DFT results

NiCu2Sn (Amm2), on the lattice of AgCu2Sn | DFT-LDA | DOS near E$_F$ (about ±0.2 eV) 0.564 states/eV per atom
Zr2N (I41/amd), +1.5% biaxial strain in the (001) plane | HSE06 hybrid DFT | DOS near E$_F$ (about ±0.2 eV) 0.334 states/eV per atom | elastic strain energy 8.717 meV atom⁻¹ | mean in-plane stress (negative in compression) 5.502 GPa